First-principles data

[DFT (r2SCAN)] Ba2IF3 (P4/nmm): elastic shear modulus = 16 GPa, modulus of elasticity in tension = 41 GPa
[RPBE] LiUO3 (R3c, no. 161), (11-20) slab: adsorption energy of atomic nitrogen at the GGA-RPBE level = 2.67 eV
[DFT (r2SCAN)] Li2PbGeS3 (R3m, no. 160): r2SCAN electronic dielectric constant = 9.37
[r2SCANh] EuSc22HfTe12S24 (Pmm2, no. 25) (remark: the magnetic order is undecided): net magnetization = 0.12 μB per atom
[r2SCANh] Rb4La4Ta6ReSbO28 (P1): calculated band gap with SOC = 1.63 eV, D_calc = 6.81 g/cm^3, signed distance to the hull of all other phases (positive above) = 43 meV atom⁻¹
[HSE06+D3] Hg2SO3F4 (P21/c, no. 14): calculated Eg = 2.81 eV
[DFT (r2SCAN)] ScRh3Ge2 (P63/mmc, no. 194): bulk modulus B = 177 GPa
[r2SCAN+rVV10] Sr3TaF11 (Cmcm, no. 63): V/N = 12.5 Å³ per atom
[hybrid DFT (HSE06)] Bi12RhTa2IO28 (P1, no. 1): calculated minimum direct band gap = 2.12 eV, D_calc = 8.95 g/cm^3
[DFT (r2SCAN)] Sr3Sc2O5Te (P4/mmm, no. 123): V/N = 17.3 Å³ per atom
[r2SCAN+rVV10] Ba6WO6F6 (R-3, no. 148), (0001) slab: surface energy = 0.54 J/m2
[DFT (r2SCAN)] Lu3HfV4O12 (Pm): E_f = -3.23 eV atom⁻¹
[DFT (r2SCAN)] NaCoGa6 (P4/mmm, no. 123), (101) slab, spin polarisation off: surface energy = 0.82 J/m2
[DFT (r2SCAN)] CsSn2Nb3O10 (Pmc21, no. 26): V/N = 15.3 Å³ per atom
[DD-r2SCANH with spin-orbit coupling] CsInH4 (Pnma, no. 62): bandgap difference (lowest direct − fundamental, DD-r2SCANH) = 0.05 eV
[DFT (r2SCAN)] ZrAsSe (Immm): net magnetization = 0.00 μB per atom
[DFT (r2SCAN)] Ta2Nb3Te4 (C2/m, no. 12), (101) slab: surface energy = 0.32 J/m2
[DFT-PBEsol] Sc3Nb2Si3 (P63/mcm, no. 193): E_f = -0.80 eV atom⁻¹
[r2SCAN+rVV10] NaLaTe2 (R-3m, no. 166): V/N = 34.1 Å³ per atom
[DFT (r2SCAN)] TlCu18In9Ga8O36 (P-3m1, no. 164): D_calc = 6.49 g/cm^3, signed distance to the hull of all other phases (positive above) = 70 meV atom⁻¹, atomization energy per atom = 4.36 eV atom⁻¹
[DFT (r2SCAN)] TlAlTeO6 (P321): D_calc = 7.32 g/cm^3, signed distance to the hull of all other phases (positive above) = 31 meV atom⁻¹, atomization energy per atom = 4.41 eV atom⁻¹
[r2SCANh] ordered CdTe0.75Se0.25 (Pmm2, no. 25): E_f = -0.65 eV atom⁻¹
[DFT (r2SCAN)] HfTi4C4As (P-6m2): V/N = 11.8 Å³ per atom
[DFT (r2SCAN)] ScFeCo (Imma, no. 74): bulk modulus B = 130 GPa